With SOGGA, we obtain for the (10-10) CaScSe2 surface in No. 166 (4.5 Å slab) a calculated electronic band gap of 0.00 eV.

With r²SCAN, we obtain for SrSn5Te6 in No. 12 an a-axis length of 7.899 angstrom, a unit cell dimension b of 13.67 angstrom, a cell length c of 7.894 angstrom, a density of 5.977 g cm⁻³, a nearest-neighbor distance averaged over all atoms of 3.186 angstrom and a β angle of the conventional unit cell of 109.5 °.

With DFT-LDA, we obtain for the (11-20) surface of Y2TeSe in P63/mmc (10.2 Å film) (remark: doubtful: it includes the strain energy of another functional's geometry) a surface energy of 1.13 J/m2.

With r²SCAN+SOC, we obtain for Y4ZnGa3 in No. 25 an average DOS within approximately ±0.4 eV of the Fermi level of 0.808 states/eV per atom.

Calculations on a neutral Zn-on-Pd antisite (site 1 of 2) in Pd3Zn2O8 in C2/m (26-atom cell) with r²SCAN+rVV10 yield a net spin magnetisation per cell of 1.97 Bohr magnetons and a max. atomic spin moment ms of 0.197 Bohr magnetons.

With r²SCAN, we obtain for neutral Ti_Nb in HfNb2Ti3C6 in No. 12 (supercell size: 36 atoms) an average DOS within approximately ±0.4 eV of the Fermi level of 0.240 states/eV per atom.

With DFT-LDA, we obtain for neutral Sb_Bi (site 2 of 4) in Bi4Sb2Se3Te6 in No. 156 (supercell size: 45 atoms) a calculated largest energy gap near the Fermi level of 0.226 eV and a calculated gap between the highest occupied and lowest unoccupied levels of 0.226 eV.

Calculations on neutral V_Au (site 2 of 5) in Au5Ag in No. 38 (36-atom simulation cell, Ag-rich chemical potentials) with GGA-PBEsol yield a defect formation enthalpy ΔHf of 0.70 eV.

Calculations on the (110) Pd7Al3 surface in No. 12 (7.7 Å slab) with MEAM (force field) yield a surface energy of 1.71 J/m2.

With GGA-PBEsol, we obtain for the (100) Cu2AlBSe4 surface in No. 82 (10.8 Å slab) an ionisation energy of 5.49 eV.

With vdW-DF2, we obtain for the (010) surface of K2S2O5 in P21/m (12.3 Å film) (remark: doubtful: it includes the strain energy of another functional's geometry) a surface energy of 0.38 J/m2.

With GGA-PBEsol, we obtain for neutral V_Cr (site 2 of 2) in MgFeCr4O8 in No. 44 (supercell size: 28 atoms) an average outward movement of the atoms coordinating the defect site of 0.181 angstrom and a maximum displacement of a host atom from its unrelaxed position of 0.234 angstrom.

Calculations on the (100) surface of LaAu2In2 in I4/mmm (8.7 Å film) with r²SCAN yield a surface energy of 0.91 J/m2.

Calculations on neutral V_I (site 2 of 2) in Na2TlSbI6 in No. 146 (pure-element reservoirs, 30-atom supercell) with optPBE-vdW (remark: doubtful: it includes the strain energy of another functional's geometry) yield a defect formation enthalpy ΔHf of 2.21 eV.

With HISS, we obtain for the (100) ScAsS surface in No. 129 (9.1 Å slab) a calculated electronic band gap of 0.00 eV.

Calculations on Cs2Se (caesium selenide) in No. 43 with HISS yield a calculated electronic band gap of 3.14 eV.

With GGA-PBEsol, we obtain for the (100) ScGa surface in No. 63 (11.9 Å slab) an average DOS within approximately ±0.2 eV of the Fermi level of 0.968 states/eV per atom.

With PET-OMat-S (machine-learned potential), we obtain for In2Ga6AsPBi6 in Imm2 an E_f of -0.02 eV atom⁻¹.

Calculations on Bi_Cu in fcc copper (substitution level 1/27) with GGA-PBEsol (remark: doubtful) yield an energy of substitution of 1.75 eV.

Calculations on Ga_Si in orthorhombic barium orthosilicate in No. 62 (substitution level 1/4) with r²SCAN+D4 yield a calculated largest energy gap near the Fermi level of 4.752 eV and a calculated gap between the highest occupied and lowest unoccupied levels of 0.000 eV.

With GGA-PBEsol, we obtain for Ga_Co in Mn7Co in No. 225 (substitution level 1/4) (remark: doubtful) an energy of substitution of -0.08 eV.

With r²SCAN+D3(BJ)-ATM, we obtain for the (11-20) surface of SrIn2P2 in R-3m (6.1 Å film) an electron affinity χ of 3.63 eV.

Calculations on the (100) Ti6RhNi5 surface in No. 12 (19.1 Å slab) with MACE-MPA-0 (machine-learned potential) yield a surface energy of 1.83 J/m2.

Calculations on a (001) surface slab of Fe4Zn3 (approximately 10 Å thick, {100} in cubic notation) with HSE yield an average DOS within approximately ±0.2 eV of the Fermi level of 0.345 states/eV per atom, a spin polarization ratio near the Fermi energy of -21.61 % and a max. atomic spin moment ms of 2.934 Bohr magnetons.